DFT results

formula & case & method & remark & result \\
\hline
near-interfacial O_i defect in an a-HfO2/a-InGa3Zn2O8 stack & 2.5 Å into the amorphous HfO2 from interface 1, bonded to 2 Hf + 1 O at charge +2, bonded to 3 Hf + 1 Zn at charge -2 & TASK & one site in one model; a metastable level in HSE06; includes a wider rearrangement of the stack; the defect moves or rebonds away from this site; the same calculation in HSE06 missed its lab check & ε(-1/-2) − E_VBM, a-InGa3Zn2O8 1.14 eV \\
surface dissociation step HfI3* + * → HfI2* + I* on Hf/N-terminated HfN(100) & - & r2SCAN+rVV10//rev-vdW-DF2 & this method puts whole depositions too far uphill & reaction energy relative to isolated adsorbed species, without coadsorbate interactions -0.09 eV \\
cluster of 5 Ni atoms on a single layer of 1T-PtSe2 & lowest form found, unreacted with the surface & rev-vdW-DF2 & the same calculation in r2SCAN+rVV10 missed its lab check; rests on an intact structure that is metastable against reacting with the surface; the program warned about an electronic state; the flat form isn't level & binding energy per atom relative to free atoms (positive = bound) 3.28 eV \\
transition state in the aqueous oxidation of the Ge-Ge bond of GeH3-GeH3 (a cluster model of germanium) by H2O2 & 3 further explicit waters, etchant at 1 mol/L, one-step oxidation; at this point: 2 Ge-O bonds form, Ge-Ge breaks and O-O breaks & ωB97M-V/SMD//B3LYP-D4 & - & WBI(Ge–Ge_leaving) 0.79; IAO atomic charge at the Ge centre 0.32 e; IAO-derived partial atomic charge on the Ge being displaced 0.36 e; Wiberg bond order of the Ge–O bond being formed 0.21 \\
O vacancy near the amorphous Hf0.5Zr0.5O2/amorphous SiO2 interface & 1.9 Å into the amorphous SiO2 from interface 1, total charge 0, reaction: Si-Si + H2 → Si-H + H-Si & r2SCAN & one path at one site in one model; may include a change elsewhere in the stack; not checked against measurements & forward activation energy 2.69 eV; back-reaction barrier, E_b,rev 2.08 eV; energy of the final state relative to the initial state 0.61 eV \\
fluorinated m-HfO2(001) with 7.6 bridging F/nm² & F atom (in C5HF6O2; bonded to C; F-C 1.32 Å; one of 2 alike) of reacted hexafluoroacetylacetone (enol) (split into C5HF6O2 (on Hf) and H (on O)), coverage 0.95 per nm² & r2SCAN on r2SCAN+rVV10 geometries & one of several forms of this termination; the surface is metastable, as it has a lower form; other products may be lower & Bader atomic charge q(F) in the electronic ground state -0.65 e; net Bader charge of the core-ionized fluorine atom, core-hole charge included 0.08 e; ΔN_Bader of the adsorbate (core-hole state minus ground state, overestimates charge transfer) 0.09; max–min spread in initial-state F 1s chemical shifts among like atoms 0.10 eV \\
splitting of adsorbed SiClI3 into adsorbed SiI3 and one chlorine adatom on the silicon-terminated (10-11) plane of hexagonal MoSi2 & - & RPBE//rev-vdW-DF2 & not checked against measurements; the surface itself rearranges; an adsorbate has partly split & reaction energy relative to isolated adsorbed species, without coadsorbate interactions -0.62 eV \\
aqueous-phase ligand exchange between [TaO(OH)3(H2O)2] and C5H9NO2 yielding [Ta(C5H9NO2)(OH)5] + H2O & ligand, in any protonation state: L-prolinate & ωB97M-V/C-PCM//B3LYP-D4 with no outer waters & not checked against measurements, and ωB97M-V/SMD's mean absolute error on binding constants is 9.3 log units & decadic logarithm of K_eq at 25 °C 7.1 \\
one Pb atom on free-standing single-layer h-BN with a tetravacancy (one N and its three neighbours) having 6 H-terminated rim atoms, one H each & where it lands, in a periodic sheet of 74 atoms & r2SCAN+rVV10 & - & highest occupied eigenvalue aligned to the electrostatic vacuum potential on the atom's side -4.01 eV; LUMO energy referenced to vacuum at the atom-bearing face -2.46 eV \\
amorphous Si52N56H16 (a model of Si-rich SiN:H at 13 at.% H concentration) & reaction Si-H + HCl → Si-Cl + H2 of one molecule with one Si-H bond, at one 1.48 Å bond picked as typical, with the attacked Si bonded to 1 H and 3 N, and the leaving H to 1 Si, at the transition state & r2SCAN+rVV10 & the glass is a bond-switching model & atoms-in-molecules (AIM) charge on the Si undergoing attack 3.01 e; Bader charge q(H) of the leaving atom -0.30 e; AIM charge on the chlorine atom from the reactant molecule -0.65 e; Bader charge on the transferred H atom 0.17 e \\
[Au(NH2OH)2]+ in water & linear, singlet, ligand bound by 2 amine N, protonated at O on N ×2; ligand, in any protonation state: hydroxylamine & B3LYP-D4/C-PCM with no outer waters & - & Au–N(amine) distance 2.067 angstrom \\
2H-aluminum nitride & Sb incorporated on the N sublattice, net spin 1 μB at charge +1 and 0 μB at charge 0 & HSE06 & - & (+/0) donor level above the valence band 1.97 eV; (+/0) donor level below the conduction band 3.62 eV \\